| Compound | Space group | Theory | Remark | Lowest photon energy with direct absorption coefficient α$_{dir}$ ≥ 1 μm⁻¹ [eV] | Calculated absorption onset energy minus bandgap [eV] | Lowest photon energy with direct absorption coefficient α$_{dir}$ ≥ 10 μm⁻¹ [eV] | α at 589 nm (direct transitions only) [per μm] | Ideal PCE at 0.5 μm absorber thickness (direct transitions only) [%] |
|---|---|---|---|---|---|---|---|---|
| tetragonal RbLi2PbF5 | P4/mmm, no. 123 | r2SCAN shifted to the HSE06 gap with spin–orbit coupling | - | 5.67 | 0.01 | 5.69 | 0.00 | 0.0 |
| SrZnGe2O6 | C2/c | r2SCAN shifted to the HSE06 gap | - | 4.82 | 0.10 | 5.75 | 0.00 | 0.0 |
| DyHfF7 | P21 | r2SCAN shifted to the HSE06 gap | 4f levels left out | 9.52 | 0.32 | 9.65 | 0.00 | 0.0 |
| RaSr$_3$Ti$_4$O$_{12}$ | P4/mmm | r2SCAN shifted to the HSE06 gap | - | 3.50 | 0.23 | 3.91 | 0.00 | 1.2 |
| NaCaMgFeSi4O12 | C2 | r2SCAN+U shifted to the HSE06 gap | - | 4.40 | 0.12 | 4.96 | 0.00 | 0.0 |
| C$_{20}$H$_{14}$F$_2$ | P2$_1$/c | r2SCAN+rVV10 shifted to the HSE06 gap | - | 3.19 | 0.07 | 3.37 | 0.00 | 2.8 |
| monoclinic K2Hg2PtCl8 | C2/m, no. 12 | r2SCAN+rVV10 shifted to the HSE06 gap | - | 3.50 | 0.28 | 5.32 | 0.00 | 1.2 |
| Ba2PbWO6 | C2/m | r2SCAN shifted to the HSE06 gap | - | 3.05 | 0.11 | 3.55 | 0.00 | 3.9 |
| C$_7$H$_{16}$F$_3$NO$_3$S | P$\bar{1}$ | r2SCAN+rVV10 shifted to the HSE06 gap | - | 8.74 | 0.87 | 9.21 | 0.00 | 0.0 |
| NaYSn$_2$Cl$_8$ | P2/m | r2SCAN+rVV10 shifted to the HSE06 gap | - | 4.02 | 0.07 | 4.23 | 0.00 | 0.0 |
| Na$_2$MgO$_2$ | P2$_1$/c | r2SCAN shifted to the HSE06 gap | - | 4.06 | 0.15 | 4.60 | 0.00 | 0.0 |
| C$_{16}$H$_{18}$Cl$_2$N$_4$ | P$\bar{1}$ | r2SCAN+rVV10 shifted to the HSE06 gap | - | 4.45 | 0.25 | 5.22 | 0.00 | 0.0 |
| Y(SO4)(OH) | P21/c | r2SCAN shifted to the HSE06 gap | - | 7.68 | 0.12 | 7.92 | 0.00 | 0.0 |
| Ba3Sn2O7 | Cmmm | r2SCAN+rVV10 shifted to the HSE06 gap | - | 3.86 | 0.35 | 5.56 | 0.00 | 0.3 |
| Eu$_2$SiO$_3$Cl$_2$ | I4/m | r2SCAN shifted to the HSE06 gap | - | 3.48 | 0.44 | 3.93 | 0.00 | 1.6 |
| BiCuF$_6$ | C2/m | r2SCAN+rVV10 shifted to the HSE06 gap | - | 3.07 | 0.10 | 3.17 | 0.00 | 3.6 |
| C6H4ClIO | P21/c | r2SCAN+rVV10 shifted to the HSE06 gap | - | 4.31 | 0.03 | 4.48 | 0.00 | 0.0 |
| NaYNiWO$_6$ | P2$_1$ | r2SCAN+U shifted to the HSE06 gap | - | 4.45 | 0.07 | 4.71 | 0.00 | 0.0 |
| (H$_5$O$_2$)$_2$(SeO$_4$) | P$\bar{4}$2$_1$c | r2SCAN+rVV10 shifted to the HSE06 gap | - | 7.41 | 0.91 | 7.66 | 0.00 | 0.0 |
| AgPb$_2$BrCl$_4$ | C2/m | r2SCAN+rVV10 shifted to the HSE06 gap | - | 4.24 | 0.39 | 4.53 | 0.00 | 0.0 |
| Ge$_2$O$_3$(SO$_4$) | Pmn2$_1$ | r2SCAN+rVV10 shifted to the HSE06 gap | - | 5.83 | 0.38 | 6.84 | 0.00 | 0.0 |
| K$_4$CrO$_4$(NO$_3$)$_2$ | P2$_1$/c | r2SCAN shifted to the HSE06 gap | - | 4.78 | 0.05 | 4.97 | 0.00 | 0.0 |
| C10H17N3O4 | P21 | r2SCAN+rVV10 shifted to the HSE06 gap | - | 6.21 | 0.02 | 6.30 | 0.00 | 0.0 |
| K$_6$Co$_2$O$_7$ | P2$_1$/c | r2SCAN+U shifted to the HSE06 gap | - | 3.23 | 0.00 | 3.27 | 0.00 | 2.5 |
| TlVSbCl6 | P312 | r2SCAN+U+rVV10 shifted to the HSE06 gap | - | 3.09 | 0.09 | 3.71 | 0.00 | 3.5 |
| RbAl(SeO$_4$)$_2$ | P$\bar{3}$m1 | r2SCAN shifted to the HSE06 gap | - | 6.17 | 0.93 | 6.68 | 0.00 | 0.0 |
| Li$_2$CaCdCl$_6$ | R3 | r2SCAN shifted to the HSE06 gap | - | 5.80 | 0.07 | 6.14 | 0.00 | 0.0 |
| Na2CuF4 | P21/c | r2SCAN shifted to the HSE06 gap | - | 5.45 | 0.01 | 7.49 | 0.00 | 0.0 |
| Na$_2$BeBr$_4$ | Pnma | r2SCAN+rVV10 shifted to the HSE06 gap | - | 6.03 | 0.11 | 6.75 | 0.00 | 0.0 |
| C12H13BrO2 | C2 | r2SCAN+rVV10 shifted to the HSE06 gap | - | 5.07 | 0.02 | 5.27 | 0.00 | 0.0 |
| NaBa3NpO6 | R-3c | r2SCAN shifted to the HSE06 gap | - | 4.63 | 1.54 | 5.64 | 0.00 | 1.1 |
| Rb$_2$HgO$_2$ | I4/mmm | r2SCAN shifted to the HSE06 gap | - | 4.15 | 0.63 | 4.25 | 0.00 | 0.0 |